First-principles data

Mg-Ti co-doped wurtzite AlN with 12.5% Mg and 12.5% Ti on the cation sites, stress-free, one quasi-random Al36Mg6Ti6N48 cell, single domain by r²SCAN+rVV10 (remark: this method missed its lab check) => piezoelectric constant d33 10.4 pm/V, piezoelectric constant d31 -3.8 pm/V, piezoelectric constant d15 -2.2 pm/V, piezoelectric constant d33,f of a clamped film (along c) 7.14 pm/V